Calculated properties

compound & system & functional & remark & stable charge with the Fermi level at the VBM of Si0.5Ge0.5 [e] & stable charge with the Fermi level at the CBM of Si0.5Ge0.5 [e] \\
\hline
Si vacancy near the interface of pseudomorphic Si0.5Ge0.5 on Si(001) & depth 0.7 Å in Si (interface 1), 1 Ge + 3 Si coordination & r2SCAN meta-GGA & one site in one model; shallow levels aren't counted; the defect moves or rebonds away from this site & -1 & -2 \\